Computed values

When free carriers (electrons) in F$_7$K$_3$N$_2$O$_6$Sb$_2$ in C2/m is calculated with HSE06 with spin–orbit coupling, the peak τ-scaled power factor σS²/τ at room temperature is 13 ×10¹⁰ W/(m K² s), the peak τ-scaled power factor σS²/τ at 600 K is 15 ×10¹⁰ W/(m K² s) and the peak τ-scaled power factor σS²/τ at 900 K is 15 ×10¹⁰ W/(m K² s).
We ran r2SCAN with spin–orbit coupling on holes in the valence band of OsSbTe in P2$_1$/c (remark: The undoped crystal's own electrons and holes change the coefficient by 10 μV/K or more up to 10¹⁹ per cm³ at 900 K, and the second set's often at heavier doping and lower temperature too. Those values hang on the gap, and on giving electrons and holes the same relaxation time. r2SCAN usually makes a gap too narrow. HSE06 gives these bands a gap of 1.34 eV) and found that its peak τ-scaled power factor σS²/τ at room temperature is 17 ×10¹⁰ W/(m K² s), its peak τ-scaled power factor σS²/τ at 600 K is 33 ×10¹⁰ W/(m K² s) and its peak τ-scaled power factor σS²/τ at 900 K is 39 ×10¹⁰ W/(m K² s).
We ran r2SCAN with spin–orbit coupling on holes in the valence band of Ag$_2$CdS$_3$SeSn in Cm (remark: The undoped crystal's own electrons and holes change the coefficient by 10 μV/K or more up to 10¹⁸ per cm³ at 600 K and up to 10¹⁹ at 900 K, and the second set's often at heavier doping and lower temperature too. Those values, of which some even have their sign reversed, hang on the gap, and on giving electrons and holes the same relaxation time. r2SCAN usually makes a gap too narrow. HSE06 gives these bands a gap of 1.14 eV) and found that its peak τ-scaled power factor σS²/τ at room temperature is 16 ×10¹⁰ W/(m K² s), its peak τ-scaled power factor σS²/τ at 600 K is 41 ×10¹⁰ W/(m K² s) and its peak τ-scaled power factor σS²/τ at 900 K is 61 ×10¹⁰ W/(m K² s).
We ran HSE06 with spin–orbit coupling on electrons in CaSi2B2O8 in P-1 and found that its peak τ-scaled power factor σS²/τ at room temperature is 5.6 ×10¹⁰ W/(m K² s), its peak τ-scaled power factor σS²/τ at 600 K is 19 ×10¹⁰ W/(m K² s) and its peak τ-scaled power factor σS²/τ at 900 K is 31 ×10¹⁰ W/(m K² s).
We ran r2SCAN with spin–orbit coupling on free carriers (electrons) in AsBeGeP in Cc (remark: The undoped crystal's own electrons and holes change the coefficient by 10 μV/K or more up to 10¹⁸ per cm³ at 900 K, and the second set's often at heavier doping and lower temperature too. Those values hang on the gap, and on giving electrons and holes the same relaxation time. r2SCAN usually makes a gap too narrow. HSE06 gives these bands a gap of 1.33 eV) and found that its maximum S²σ/τ at room temperature for abs(S) ≥ 100 μV/K is 5.0 ×10¹⁰ W/(m K² s) and its maximum S²σ/τ at 600 K for abs(S) ≥ 100 μV/K is 19 ×10¹⁰ W/(m K² s).
We ran r2SCAN with spin–orbit coupling on free carriers (electrons) in Hf$_2$Pt$_4$Sb$_4$Zr in I$\bar{4}$2m (remark: The undoped crystal's own electrons and holes change the coefficient by 10 μV/K or more up to 10¹⁸ per cm³ at 900 K, and the second set's often at heavier doping and lower temperature too. Those values hang on the gap, and on giving electrons and holes the same relaxation time. HSE06 gives these bands a gap of 1.33 eV) and found that its maximum S²σ/τ at room temperature for abs(S) ≥ 100 μV/K is 16 ×10¹⁰ W/(m K² s).
We ran r2SCAN with spin–orbit coupling on free carriers (electrons) in C$_{16}$H$_{14}$K$_2$N$_6$O$_5$ in C2 (remark: The electrons are so heavy that they may hop rather than move in bands, which the calculation assumes) and found that its peak τ-scaled power factor σS²/τ at room temperature is 2.8 ×10¹⁰ W/(m K² s), its peak τ-scaled power factor σS²/τ at 600 K is 3.6 ×10¹⁰ W/(m K² s) and its peak τ-scaled power factor σS²/τ at 900 K is 3.4 ×10¹⁰ W/(m K² s).
When holes in the valence band of γ-lead tetragermanate is calculated with r2SCAN with spin–orbit coupling, the peak τ-scaled power factor σS²/τ at room temperature is 14 ×10¹⁰ W/(m K² s), the peak τ-scaled power factor σS²/τ at 600 K is 17 ×10¹⁰ W/(m K² s) and the peak τ-scaled power factor σS²/τ at 900 K is 17 ×10¹⁰ W/(m K² s).